Computed values

Within r2SCAN meta-GGA, intermetallic Hf3Ru4Ga in R-3m, rhombohedral is found to have a modulus of rigidity (G) of 96.5 GPa, an elastic modulus (E) of 251 GPa, a Poisson's ratio ν of 0.30, a D_calc of 13.1 g cm⁻³, a bulk modulus of 212 GPa and a Ranganathan–Ostoja-Starzewski anisotropy index of 0.09.

Y5GeP4 in I4/m, tetragonal was studied in r2SCAN meta-GGA, where its C11 equals 173 GPa, its C12 equals 46.7 GPa, its C13 equals 32.7 GPa, its C33 equals 193 GPa, its C44 equals 36.2 GPa and its C66 equals 52.7 GPa.

intermetallic Sc2Pt2GaAl3 in Cm, monoclinic was studied in r2SCAN meta-GGA, where its modulus of rigidity (G) equals 63.5 GPa, its elastic modulus (E) equals 163 GPa, its Poisson's ratio ν equals 0.28, its D_calc equals 7.63 g cm⁻³, its bulk modulus equals 124 GPa and its Ranganathan–Ostoja-Starzewski anisotropy index equals 0.61.

Within r2SCAN meta-GGA, YScIr2Ge4 (yttrium scandium iridium germanide) in Immm, orthorhombic is found to have a R(450 nm) of 45 %, a R(550 nm) of 45 %, a R(633 nm) of 43 % and a R(650 nm) of 42 %.

Mn2VAl in P4/mmm was studied in r2SCAN meta-GGA, where its N(EF) equals 0.26 per eV per atom.

Rb2NiMnCl6 (rubidium nickel manganese chloride) in R-3m, rhombohedral was studied in r²SCAN+U+rVV10, where its electric field gradient Vzz at Mn equals -0.32 ×10²¹ V/m², its ηQ(Mn) equals 0.00, its Mn quadrupolar coupling magnitude equals 2.55 MHz and its highest Mn NQR frequency equals 0.765 MHz.

Hf5ZrC4 (hafnium zirconium carbide) in C2/m, monoclinic was studied in r2SCAN meta-GGA, where its Hf 5d PDOS per atom integrated over occupied states equals 2.8, its Zr 4d PDOS per atom integrated over occupied states equals 2.8, its C 2p PDOS per atom integrated over occupied states equals 3.3 and its normalized first moment of the occupied C 2p projected density of states about EF equals -3.38 eV.

RbInSb (rubidium indium antimonide) in C2/m, monoclinic was studied in r²SCAN+rVV10, where its electric field gradient Vzz at Rb equals 1.27 ×10²¹ V/m², its ηQ(Rb) equals 0.18, its Rb quadrupolar coupling magnitude equals 4.09 MHz, its highest Rb NQR frequency equals 2.05 MHz, its electric field gradient Vzz at In equals 4.57 ×10²¹ V/m² and its ηQ(In) equals 0.96.

CaRu2Al2B (calcium ruthenium aluminum boride) in P4/mmm, tetragonal was studied in r2SCAN meta-GGA, where its CIE L* equals 66, its colour parameter a* equals 6, its b* value equals -5 and its CIELAB chroma C* equals 8.

Within r²SCAN+rVV10, intermetallic BaSrAu in P3m1, trigonal is found to have a bare conduction-electron plasma energy Ep of 3.03 eV, a lowest unscreened intraband plasma energy over electric-field directions of 2.83 eV, a first (lowest) plasmon energy of 3.43 eV, a width of the transparent window on the high-energy side of the plasmon of 0.35 eV, a LSPR quality factor −ε′/ε″ (λ = 633 nm) of 1.1 and a solar absorptance at zero transmittance of 38 %.

intermetallic HfNi2Pt in P4/mmm, tetragonal was studied in r2SCAN meta-GGA, where its C11 equals 343 GPa, its C12 equals 170 GPa, its C13 equals 156 GPa, its C33 equals 299 GPa, its C44 equals 125 GPa and its C66 equals 106 GPa.

Within r2SCAN meta-GGA, intermetallic Y2NiIrIn4 in Amm2, orthorhombic is found to have an average volume per atom of 21 Å³/atom.